First-principles data

compound	space group	method	cell volume per atom [Å³/atom]
Mn4Ni3As4	P-43m	r²SCAN	15.3